HSE06-D3//r2SCAN+rVV10 gives CoCp2 adsorbed on α-cristobalite SiO2(101) with 2.4 OSiMe3 and 2.4 OH per nm² (coverage 0.61 per nm², intact) (remark: not checked against measurements; distant slab atoms move, so it may depend on the cell's size; one of several forms of this termination) an adsorption energy (negative if bound) of -0.48 eV. HSE06-D3//r2SCAN+rVV10 gives N2H4 adsorbed on amorphous Al2O3 with 7.2 OH per nm² (coverage 0.90 per nm², intact) (remark: not checked against measurements; one small patch, and a learned potential made the glass; the surface is metastable, as it has a lower form) an adsorption energy (negative if bound) of -1.44 eV. RPBE-D3//r2SCAN+rVV10 gives SiF4 on amorphous HfO2 with 6.7 OH/nm² (coverage 0.84 per nm², intact) (remark: not checked against measurements; one small patch, and a learned potential made the glass) an adsorption energy (negative if bound) of -0.82 eV. RPBE-D3//r2SCAN+rVV10 predicts that H2O2 adsorbed on Si(100)-(2×1), with one F on each dimer atom (coverage 0.85 per nm², intact) (remark: not checked against measurements; at best metastable, as a reacted form is lower in r2SCAN+rVV10) has an adsorption energy (negative if bound) of -0.22 eV.